Relaxed structures from a DFT study of interstitial B at the coincidence interface of tetragonal MoSi2(110) with O-terminated α-quartz SiO2(0001)

They can include metastable forms and reference structures, such as a clean host or a free molecule. Learned potentials proposed many of the starting structures, and made any amorphous part.

A slab (BMo47O84Si129, net moment 1.7 μB), relaxed in r2SCAN with the first 48 atoms held:
261
Lattice="13.5521 0 0 6.7438 11.755 0 0 0 35.76" pbc="T T F"
Si 11.735 5.017 15.068
Si 16.52 6.663 15.313
Si 7.005 3.799 15.428
Si 12.997 10.16 15.391
Si 10.858 0.272 15.528
Si 2.146 1.629 15.549
O 11.549 3.495 15.582
Si 7.978 8.313 15.636
O 16.354 5.294 16.173
O 13.618 8.91 16.209
O 2.365 0.235 16.319
O 11.591 6.006 16.345
O 16.378 7.924 16.29
O 7.434 2.557 16.372
O 6.739 5.064 16.422
O 17.234 10.795 16.534
O 12.468 11.173 16.567
O 11.331 1.356 16.683
O 1.94 2.75 16.739
O 8.478 7.139 16.692
O 7.2 9.367 16.652
Si 11.523 3.014 17.177
Si 16.282 5.297 17.862
Si 13.972 9.064 17.891
Si 16.12 10.508 17.946
Si 11.7 5.409 17.984
Si 7.162 2.565 18.054
Si 7.144 5.148 18.103
Si 9.457 6.569 18.131
Si 7.121 10.484 18.069
Si 11.685 10.558 18.084
Mo 9.457 11.721 18.245
Si 2.705 2.8 18.276
Mo 13.926 4.008 18.313
Mo 7.139 7.89 18.349
Mo 16.287 7.909 18.286
Mo 18.447 11.67 18.331
Mo 7.171 0.005 18.384
Mo 4.936 3.928 18.43
Mo 9.439 3.941 18.351
Si 13.987 6.564 18.393
Mo 11.673 7.933 18.424
Si 9.317 1.348 18.528
Si 4.974 1.372 18.454
Si 4.962 6.47 18.463
Si 9.544 9.224 18.472
Si 18.451 9.164 18.571
Si 13.327 1.708 18.715
O 4.013 2.943 6.503
O 4.981 1.688 6.687
O 5.43 7.738 6.849
O 13.777 0.627 6.862
O 8.92 5.315 6.885
O 11.01 8.504 6.966
O 15.112 11.374 7.111
O 15.075 5.348 7.189
O 7.627 11.172 7.709
Si 4.433 2.481 7.995
O 8.367 6.208 8.111
O 17.596 9.545 8.064
O 11.451 7.615 8.238
O 15.634 4.367 8.337
Si 5.095 8.266 8.332
Si 9.087 4.781 8.402
O 16.237 9.177 8.43
Si 13.546 0.549 8.46
Si 10.58 8.977 8.452
Si 15.377 10.637 8.485
Si 14.603 5.573 8.724
O 5.468 3.345 8.866
O 3.419 1.703 8.967
O 8.162 3.59 8.965
O 9.078 8.895 8.963
O 12.122 0.214 9.081
O 10.517 4.707 9.11
O 6.398 8.839 9.105
O 13.123 5.21 9.181
O 11.348 10.199 9.179
O 4.349 7.212 9.314
O 14.046 10.126 9.27
O 14.309 1.58 9.434
O 16.228 11.612 9.48
O 15.198 6.771 9.616
Si 6.768 3.548 9.795
Si 7.783 8.754 9.907
Si 11.769 5.091 10.046
Si 2.241 1.772 10.06
Si 12.688 10.221 10.106
Si 10.925 0.047 10.151
Si 16.659 7.014 10.31
O 6.629 4.957 10.573
O 7.83 7.36 10.728
O 6.85 2.324 10.84
O 2.3 3.208 10.781
O 11.478 6.48 10.83
O 10.853 1.415 11.002
O 7.867 9.997 10.95
O 12.665 11.581 10.991
O 2.451 0.575 11.137
O 11.971 3.875 11.102
O 3.41 5.646 11.134
O 12.576 8.936 11.084
O 17.999 10.536 11.126
O 16.55 8.271 11.334
Si 7.286 6.074 11.528
Si 6.496 1.09 11.807
Si 2.718 4.365 11.816
Si 12.038 7.621 11.832
Si 11.323 2.639 11.919
Si 8.498 11.106 11.93
Si 17.296 9.471 12.122
O 8.593 5.432 12.247
O 14.875 4.83 12.494
O 7.878 0.686 12.565
O 6.131 6.504 12.573
O 13.289 7.018 12.649
O 10 3.187 12.686
O 10.8 8.072 12.795
O 7.249 11.663 12.801
O 5.358 1.567 12.868
O 12.45 2.077 12.944
O 3.792 3.761 12.852
O 9.648 10.472 12.886
O 16.195 10.283 13.001
O 18.441 8.821 13.082
Si 9.336 4.509 13.334
Si 14.185 5.94 13.437
Si 15.328 11.481 13.645
Si 13.247 0.927 13.744
Si 4.566 2.672 13.743
Si 5.538 7.474 13.715
Si 10.364 9.307 13.743
O 10.549 5.352 14.017
O 15.358 6.734 14.196
O 8.23 4.088 14.431
O 13.206 5.15 14.446
O 11.714 9.812 14.477
O 14.146 10.862 14.54
O 12.171 0.049 14.614
O 9.581 0.608 14.608
O 4.425 6.692 14.582
O 6.829 7.839 14.637
O 14.325 1.654 14.709
O 3.459 1.942 14.672
O 5.637 3.469 14.653
O 9.279 8.841 14.87
Mo 1.568 1.972 20.507
Si 8.334 3.289 20.506
Si 12.816 3.396 20.53
Si 6.064 4.567 20.542
Si 10.572 4.593 20.455
Si 15.079 4.618 20.502
Si 10.585 7.223 20.543
Si 15.123 7.237 20.524
Si 8.279 8.503 20.546
Si 12.828 8.549 20.52
Si 8.318 11.127 20.505
Si 12.835 11.111 20.516
Si 17.314 11.125 20.495
Si 8.296 0.641 20.618
Si 3.797 0.654 20.56
Mo 6.052 1.975 20.63
Mo 10.599 1.963 20.6
Si 3.816 3.318 20.578
Mo 3.803 5.922 20.624
Mo 8.317 5.918 20.553
Mo 12.839 5.935 20.569
Si 6.075 7.207 20.586
Si 17.302 8.513 20.628
Mo 6.065 9.818 20.63
Mo 10.552 9.836 20.64
Mo 15.091 9.82 20.625
Si 12.839 0.565 20.676
Mo 2.673 0.044 22.845
Mo 11.724 0.028 22.845
Si 4.95 1.335 22.82
Si 9.476 1.338 22.804
Si 13.996 1.353 22.819
Si 2.67 2.64 22.81
Si 7.186 2.631 22.84
Si 11.71 2.643 22.828
Mo 4.931 3.943 22.85
Mo 9.451 3.941 22.8
Mo 13.973 3.942 22.805
Si 7.194 5.252 22.792
Si 11.716 5.263 22.787
Si 16.228 5.256 22.839
Si 4.914 6.549 22.825
Si 9.425 6.549 22.774
Si 13.954 6.566 22.769
Mo 11.701 7.868 22.83
Si 9.44 9.178 22.816
Si 13.963 9.184 22.808
Si 18.485 9.175 22.842
Si 16.197 10.465 22.818
Mo 7.204 0.029 22.868
Mo 7.178 7.862 22.857
Mo 16.218 7.863 22.858
Si 7.178 10.462 22.866
Si 11.698 10.481 22.851
Si 10.548 4.586 24.999
Si 10.598 7.227 25.038
Si 15.087 7.239 25.041
Si 3.788 0.652 25.089
Si 8.326 0.689 25.129
Si 12.846 0.679 25.065
Mo 1.56 1.998 25.077
Mo 6.062 1.979 25.117
Mo 10.606 2.002 25.084
Si 8.337 3.295 25.059
Si 12.838 3.285 25.147
Si 6.049 4.578 25.11
Si 15.099 4.6 25.093
Mo 3.796 5.891 25.094
Mo 8.318 5.893 25.056
Mo 12.851 5.912 25.053
Si 6.051 7.209 25.137
Si 8.291 8.5 25.102
Si 12.818 8.52 25.112
Si 17.384 8.53 25.115
Mo 6.035 9.819 25.112
Mo 10.556 9.818 25.083
Mo 15.077 9.831 25.108
Si 8.287 11.116 25.129
Si 17.354 11.14 25.079
Si 3.824 3.296 25.156
Si 12.835 11.139 25.161
Si 11.764 5.008 27.073
Mo 11.743 0.125 27.245
Si 13.898 1.54 27.221
Mo 9.506 3.974 27.235
Si 9.4 6.726 27.155
Mo 16.27 7.965 27.22
Si 4.886 1.172 27.341
Si 7.263 2.669 27.287
Mo 14.017 4.034 27.324
Si 7.204 5.198 27.33
Mo 7.172 7.758 27.31
Mo 11.671 7.802 27.29
Si 16.266 10.654 27.269
Mo 9.336 11.714 27.296
Mo 7.215 0.067 27.352
Si 9.516 1.43 27.391
Si 2.692 2.445 27.357
Mo 4.94 3.872 27.392
Si 16.227 5.468 27.358
Si 4.928 6.559 27.401
Si 13.958 6.625 27.355
Si 9.441 9.174 27.358
Si 13.986 9.224 27.441
Si 7.102 10.23 27.412
Si 11.624 10.388 27.376
Mo 11.721 2.611 27.966
Mo 18.298 9.171 27.988
B 10.599 5.863 28.504
Si 0.368 0.128 29.063
Si 2.667 3.948 29.07
Si 6.032 2.049 29.17
Si 8.63 5.82 29.242
Si 12.566 5.803 29.239
Si 15.736 9.45 29.266

A slab (BMo47O84Si129, net moment 1.7 μB), relaxed in r2SCAN with the first 48 atoms held:
261
Lattice="13.5521 0 0 6.7438 11.755 0 0 0 35.76" pbc="T T F"
Si 11.735 5.017 15.068
Si 16.52 6.663 15.313
Si 7.005 3.799 15.428
Si 12.997 10.16 15.391
Si 10.858 0.272 15.528
Si 2.146 1.629 15.549
O 11.549 3.495 15.582
Si 7.978 8.313 15.636
O 16.354 5.294 16.173
O 13.618 8.91 16.209
O 2.365 0.235 16.319
O 11.591 6.006 16.345
O 16.378 7.924 16.29
O 7.434 2.557 16.372
O 6.739 5.064 16.422
O 17.234 10.795 16.534
O 12.468 11.173 16.567
O 11.331 1.356 16.683
O 1.94 2.75 16.739
O 8.478 7.139 16.692
O 7.2 9.367 16.652
Si 11.523 3.014 17.177
Si 16.282 5.297 17.862
Si 13.972 9.064 17.891
Si 16.12 10.508 17.946
Si 11.7 5.409 17.984
Si 7.162 2.565 18.054
Si 7.144 5.148 18.103
Si 9.457 6.569 18.131
Si 7.121 10.484 18.069
Si 11.685 10.558 18.084
Mo 9.457 11.721 18.245
Si 2.705 2.8 18.276
Mo 13.926 4.008 18.313
Mo 7.139 7.89 18.349
Mo 16.287 7.909 18.286
Mo 18.447 11.67 18.331
Mo 7.171 0.005 18.384
Mo 4.936 3.928 18.43
Mo 9.439 3.941 18.351
Si 13.987 6.564 18.393
Mo 11.673 7.933 18.424
Si 9.317 1.348 18.528
Si 4.974 1.372 18.454
Si 4.962 6.47 18.463
Si 9.544 9.224 18.472
Si 18.451 9.164 18.571
Si 13.327 1.708 18.715
O 4.017 2.941 6.504
O 4.984 1.685 6.689
O 5.431 7.738 6.85
O 13.779 0.623 6.863
O 8.919 5.311 6.886
O 11.013 8.504 6.966
O 15.112 11.375 7.111
O 15.075 5.35 7.188
O 7.63 11.169 7.711
Si 4.434 2.479 7.996
O 8.367 6.205 8.112
O 17.597 9.545 8.066
O 11.453 7.614 8.236
O 15.635 4.367 8.335
Si 5.095 8.264 8.332
Si 9.088 4.778 8.403
O 16.237 9.177 8.429
Si 13.547 0.546 8.461
Si 10.581 8.975 8.452
Si 15.377 10.636 8.485
Si 14.603 5.572 8.723
O 5.47 3.342 8.868
O 3.419 1.703 8.968
O 8.164 3.587 8.968
O 9.078 8.89 8.961
O 12.122 0.21 9.081
O 10.519 4.705 9.109
O 6.399 8.837 9.106
O 13.123 5.208 9.182
O 11.347 10.196 9.181
O 4.348 7.21 9.313
O 14.045 10.124 9.269
O 14.309 1.579 9.435
O 16.228 11.612 9.481
O 15.198 6.77 9.617
Si 6.768 3.548 9.797
Si 7.784 8.754 9.907
Si 11.77 5.091 10.047
Si 2.24 1.772 10.06
Si 12.688 10.221 10.107
Si 10.925 0.046 10.151
Si 16.659 7.014 10.311
O 6.63 4.959 10.571
O 7.83 7.363 10.733
O 6.85 2.326 10.846
O 2.297 3.21 10.778
O 11.478 6.482 10.827
O 7.87 10.001 10.946
O 10.854 1.417 10.999
O 12.666 11.582 10.988
O 2.451 0.579 11.14
O 11.971 3.877 11.105
O 3.41 5.647 11.136
O 12.578 8.937 11.087
O 17.998 10.537 11.127
O 16.549 8.272 11.334
Si 7.287 6.074 11.529
Si 6.498 1.089 11.808
Si 2.719 4.364 11.816
Si 12.039 7.621 11.831
Si 11.323 2.638 11.919
Si 8.5 11.106 11.929
Si 17.296 9.47 12.123
O 8.596 5.43 12.245
O 14.878 4.827 12.498
O 7.881 0.682 12.563
O 6.134 6.499 12.577
O 13.291 7.014 12.645
O 10.001 3.185 12.687
O 3.795 3.756 12.847
O 10.802 8.07 12.796
O 7.25 11.66 12.803
O 5.361 1.562 12.872
O 12.451 2.074 12.943
O 9.65 10.47 12.883
O 16.196 10.28 13.005
O 18.444 8.818 13.079
Si 9.337 4.507 13.334
Si 14.186 5.939 13.437
Si 15.329 11.479 13.646
Si 13.248 0.925 13.744
Si 4.567 2.67 13.743
Si 5.538 7.472 13.715
Si 10.364 9.306 13.743
O 10.549 5.351 14.017
O 15.357 6.734 14.196
O 8.23 4.089 14.431
O 13.206 5.15 14.447
O 11.713 9.812 14.478
O 14.146 10.862 14.539
O 12.172 0.048 14.615
O 9.581 0.608 14.608
O 4.425 6.691 14.582
O 6.829 7.839 14.638
O 14.326 1.654 14.708
O 3.459 1.942 14.672
O 5.637 3.469 14.653
O 9.279 8.84 14.869
Mo 1.568 1.97 20.508
Si 8.338 3.291 20.507
Si 12.816 3.395 20.533
Si 6.065 4.568 20.538
Si 10.573 4.592 20.455
Si 15.075 4.616 20.507
Si 10.586 7.223 20.547
Si 15.119 7.236 20.523
Si 8.282 8.505 20.547
Si 12.824 8.546 20.526
Si 8.32 11.127 20.509
Si 12.833 11.109 20.515
Si 17.316 11.126 20.494
Si 8.296 0.641 20.616
Si 3.795 0.651 20.56
Mo 6.052 1.974 20.628
Mo 10.601 1.964 20.6
Si 3.812 3.316 20.572
Mo 3.802 5.92 20.62
Mo 8.32 5.919 20.553
Mo 12.836 5.933 20.572
Si 6.077 7.207 20.585
Si 17.302 8.513 20.623
Mo 6.068 9.82 20.629
Mo 10.552 9.835 20.645
Mo 15.089 9.82 20.622
Si 12.842 0.567 20.678
Mo 11.727 0.03 22.844
Si 4.945 1.327 22.813
Si 9.481 1.341 22.796
Si 13.998 1.355 22.828
Si 2.667 2.638 22.809
Si 7.189 2.629 22.828
Si 11.714 2.644 22.842
Mo 4.929 3.939 22.834
Mo 9.454 3.943 22.805
Mo 13.972 3.94 22.808
Si 7.201 5.256 22.789
Si 11.713 5.261 22.798
Si 16.218 5.255 22.834
Si 4.913 6.55 22.813
Si 9.431 6.552 22.777
Si 13.942 6.561 22.777
Mo 11.696 7.865 22.844
Mo 16.217 7.865 22.845
Si 9.443 9.176 22.83
Si 13.958 9.18 22.803
Si 18.489 9.178 22.831
Si 16.199 10.465 22.811
Mo 2.676 0.042 22.854
Mo 7.203 0.028 22.865
Mo 7.181 7.864 22.856
Si 7.184 10.464 22.873
Si 11.696 10.475 22.86
Si 8.336 3.301 25.035
Si 6.024 4.57 25.039
Si 10.548 4.586 25.037
Si 15.093 7.235 25.013
Si 3.797 0.651 25.113
Si 8.337 0.668 25.109
Si 12.856 0.69 25.07
Mo 1.567 2.003 25.088
Mo 6.059 1.978 25.099
Mo 10.608 2.01 25.099
Si 3.808 3.297 25.137
Si 15.08 4.598 25.107
Mo 3.782 5.899 25.072
Mo 8.31 5.893 25.058
Mo 12.838 5.907 25.076
Si 6.051 7.228 25.11
Si 10.58 7.216 25.096
Si 8.303 8.494 25.125
Si 12.814 8.519 25.124
Si 17.382 8.539 25.084
Mo 6.043 9.825 25.106
Mo 10.563 9.811 25.11
Mo 15.086 9.826 25.089
Si 8.304 11.116 25.145
Si 17.365 11.138 25.066
Si 12.816 3.302 25.202
Si 12.838 11.127 25.158
Si 6.998 5.353 27.138
Mo 11.764 0.094 27.239
Si 13.929 1.55 27.229
Si 7.349 2.474 27.179
Si 11.598 5.211 27.196
Mo 16.287 7.963 27.189
Si 16.283 10.634 27.243
Mo 7.235 0.034 27.322
Mo 4.96 3.917 27.334
Mo 9.413 3.941 27.258
Si 14.021 6.688 27.259
Mo 7.174 7.772 27.304
Mo 11.729 7.8 27.317
Mo 9.353 11.72 27.322
Si 4.955 1.265 27.396
Si 9.563 1.371 27.424
Si 2.737 2.46 27.374
Mo 13.935 4.082 27.372
Si 16.288 5.457 27.371
Si 9.425 6.546 27.35
Si 4.901 6.651 27.373
Si 9.481 9.114 27.385
Si 7.136 10.239 27.387
Si 11.641 10.427 27.404
Si 14.019 9.211 27.463
Mo 11.725 2.679 27.848
Mo 18.297 9.22 28.038
B 7.184 3.932 28.521
Si 0.343 0.123 29.058
Si 2.654 3.954 29.094
Si 12.776 5.869 29.113
Si 8.186 5.614 29.237
Si 6.176 2.245 29.296
Si 15.797 9.464 29.263

A slab (BMo47O84Si129, net moment 1.7 μB), relaxed in r2SCAN with the first 48 atoms held:
261
Lattice="13.5521 0 0 6.7438 11.755 0 0 0 35.76" pbc="T T F"
Si 11.735 5.017 15.068
Si 16.52 6.663 15.313
Si 7.005 3.799 15.428
Si 12.997 10.16 15.391
Si 10.858 0.272 15.528
Si 2.146 1.629 15.549
O 11.549 3.495 15.582
Si 7.978 8.313 15.636
O 16.354 5.294 16.173
O 13.618 8.91 16.209
O 2.365 0.235 16.319
O 11.591 6.006 16.345
O 16.378 7.924 16.29
O 7.434 2.557 16.372
O 6.739 5.064 16.422
O 17.234 10.795 16.534
O 12.468 11.173 16.567
O 11.331 1.356 16.683
O 1.94 2.75 16.739
O 8.478 7.139 16.692
O 7.2 9.367 16.652
Si 11.523 3.014 17.177
Si 16.282 5.297 17.862
Si 13.972 9.064 17.891
Si 16.12 10.508 17.946
Si 11.7 5.409 17.984
Si 7.162 2.565 18.054
Si 7.144 5.148 18.103
Si 9.457 6.569 18.131
Si 7.121 10.484 18.069
Si 11.685 10.558 18.084
Mo 9.457 11.721 18.245
Si 2.705 2.8 18.276
Mo 13.926 4.008 18.313
Mo 7.139 7.89 18.349
Mo 16.287 7.909 18.286
Mo 18.447 11.67 18.331
Mo 7.171 0.005 18.384
Mo 4.936 3.928 18.43
Mo 9.439 3.941 18.351
Si 13.987 6.564 18.393
Mo 11.673 7.933 18.424
Si 9.317 1.348 18.528
Si 4.974 1.372 18.454
Si 4.962 6.47 18.463
Si 9.544 9.224 18.472
Si 18.451 9.164 18.571
Si 13.327 1.708 18.715
O 4.018 2.938 6.504
O 4.985 1.683 6.691
O 13.778 0.625 6.863
O 8.919 5.31 6.886
O 5.434 7.738 6.851
O 11.011 8.505 6.965
O 15.113 11.375 7.11
O 15.073 5.351 7.187
O 7.626 11.169 7.711
Si 4.433 2.477 7.997
O 8.364 6.203 8.111
O 17.594 9.543 8.063
O 11.449 7.613 8.236
O 15.632 4.367 8.333
Si 5.093 8.264 8.333
Si 9.085 4.776 8.403
O 16.235 9.176 8.428
Si 13.545 0.546 8.461
Si 10.578 8.974 8.452
Si 15.375 10.636 8.485
Si 14.6 5.571 8.722
O 5.465 3.341 8.871
O 3.416 1.699 8.966
O 8.16 3.585 8.965
O 9.074 8.889 8.959
O 12.119 0.212 9.079
O 10.514 4.704 9.112
O 6.394 8.838 9.111
O 13.12 5.207 9.179
O 11.344 10.193 9.184
O 4.345 7.209 9.312
O 14.042 10.125 9.267
O 14.307 1.576 9.437
O 16.225 11.611 9.481
O 15.196 6.768 9.617
Si 6.766 3.546 9.797
Si 7.782 8.754 9.908
Si 11.768 5.09 10.046
Si 2.239 1.772 10.06
Si 12.687 10.219 10.107
Si 10.923 0.046 10.15
Si 16.656 7.014 10.311
O 6.63 4.957 10.572
O 7.828 7.362 10.732
O 6.849 2.324 10.845
O 2.298 3.211 10.774
O 11.477 6.482 10.826
O 7.871 10 10.947
O 10.852 1.416 11
O 12.664 11.581 10.988
O 2.451 0.58 11.143
O 11.97 3.876 11.104
O 3.408 5.647 11.138
O 12.581 8.935 11.088
O 17.997 10.537 11.126
O 16.547 8.273 11.332
Si 7.288 6.072 11.529
Si 6.498 1.087 11.808
Si 2.72 4.362 11.815
Si 12.04 7.619 11.831
Si 11.323 2.637 11.919
Si 8.5 11.106 11.93
Si 17.296 9.469 12.122
O 8.596 5.43 12.245
O 14.88 4.822 12.502
O 7.882 0.679 12.561
O 6.134 6.497 12.578
O 13.292 7.01 12.643
O 10.002 3.184 12.688
O 3.799 3.752 12.843
O 10.804 8.069 12.796
O 7.251 11.658 12.805
O 5.363 1.559 12.875
O 12.453 2.073 12.941
O 9.651 10.469 12.882
O 16.198 10.279 13.006
O 18.444 8.816 13.076
Si 9.337 4.507 13.334
Si 14.187 5.936 13.438
Si 15.329 11.478 13.646
Si 13.248 0.925 13.744
Si 4.568 2.668 13.743
Si 5.539 7.471 13.714
Si 10.365 9.305 13.742
O 10.549 5.351 14.017
O 15.357 6.734 14.196
O 8.23 4.089 14.431
O 13.206 5.149 14.448
O 11.714 9.811 14.478
O 14.146 10.862 14.54
O 12.171 0.049 14.615
O 9.581 0.607 14.608
O 4.424 6.691 14.582
O 6.829 7.839 14.638
O 14.325 1.654 14.709
O 3.459 1.943 14.672
O 5.637 3.469 14.653
O 9.279 8.839 14.869
Mo 1.567 1.973 20.507
Si 8.338 3.292 20.511
Si 12.817 3.397 20.531
Si 6.066 4.568 20.544
Si 10.573 4.594 20.457
Si 15.079 4.618 20.508
Si 10.584 7.221 20.544
Si 15.123 7.236 20.528
Si 8.279 8.501 20.544
Si 12.829 8.547 20.52
Si 8.317 11.128 20.501
Si 12.836 11.11 20.512
Si 17.316 11.125 20.497
Si 8.298 0.641 20.615
Si 3.797 0.655 20.555
Mo 6.053 1.976 20.625
Mo 10.601 1.962 20.598
Si 3.817 3.32 20.578
Mo 3.803 5.922 20.626
Mo 8.316 5.918 20.554
Mo 12.841 5.935 20.572
Si 6.075 7.204 20.587
Si 17.303 8.51 20.631
Mo 6.064 9.817 20.627
Mo 10.553 9.838 20.636
Mo 15.095 9.819 20.624
Si 12.839 0.567 20.679
Mo 2.67 0.047 22.834
Si 4.949 1.336 22.808
Si 9.48 1.34 22.803
Si 13.992 1.357 22.824
Si 2.669 2.644 22.805
Si 7.186 2.631 22.826
Si 11.714 2.649 22.832
Mo 9.456 3.945 22.8
Mo 13.975 3.941 22.804
Si 7.198 5.252 22.806
Si 11.715 5.264 22.797
Si 16.228 5.256 22.846
Si 4.917 6.545 22.828
Si 9.427 6.543 22.787
Si 13.953 6.565 22.791
Mo 11.697 7.869 22.823
Si 9.44 9.174 22.807
Si 13.967 9.182 22.801
Si 18.486 9.172 22.843
Si 7.177 10.462 22.85
Si 11.7 10.482 22.838
Si 16.201 10.466 22.814
Mo 7.206 0.028 22.86
Mo 11.729 0.024 22.851
Mo 4.933 3.945 22.852
Mo 7.177 7.863 22.854
Mo 16.221 7.862 22.869
Si 8.331 3.294 25.011
Si 3.788 0.661 25.066
Si 8.328 0.684 25.115
Si 12.835 0.695 25.09
Mo 1.561 1.999 25.077
Mo 6.052 1.976 25.101
Mo 10.599 1.989 25.065
Si 3.821 3.299 25.15
Si 6.057 4.573 25.137
Si 10.586 4.591 25.055
Si 15.096 4.603 25.091
Mo 3.8 5.887 25.108
Mo 8.325 5.884 25.072
Mo 12.859 5.912 25.054
Si 6.053 7.189 25.128
Si 10.583 7.215 25.056
Si 15.095 7.238 25.079
Si 8.307 8.486 25.084
Si 12.816 8.522 25.069
Si 17.368 8.518 25.125
Mo 6.032 9.815 25.123
Mo 10.557 9.83 25.061
Mo 15.081 9.836 25.109
Si 8.293 11.124 25.1
Si 12.831 11.143 25.144
Si 17.359 11.129 25.096
Si 12.811 3.313 25.194
Si 13.895 1.542 27.212
Si 7.266 2.66 27.232
Mo 9.485 3.932 27.211
Mo 11.685 7.88 27.202
Mo 7.221 0.081 27.342
Mo 11.778 0.058 27.321
Si 4.882 1.185 27.318
Si 9.553 1.378 27.346
Si 2.672 2.475 27.35
Mo 13.983 4.03 27.34
Si 9.462 6.629 27.313
Si 13.907 6.619 27.328
Mo 7.146 7.797 27.268
Mo 16.241 7.985 27.286
Si 9.466 9.145 27.315
Si 16.234 10.644 27.307
Mo 9.327 11.73 27.284
Mo 4.94 3.855 27.405
Si 7.216 5.185 27.431
Si 11.701 5.332 27.352
Si 16.192 5.465 27.373
Si 4.915 6.512 27.449
Si 13.901 9.248 27.358
Si 7.195 10.247 27.366
Si 11.595 10.43 27.357
Mo 18.427 9.157 27.647
Mo 11.674 2.741 27.929
Si 0.439 0.109 29.043
Si 6.049 2.063 29.138
Si 2.685 3.946 29.099
B 10.62 4.412 29.053
Si 15.438 9.477 29.234
Si 8.772 5.459 29.301
Si 12.534 4.605 29.55
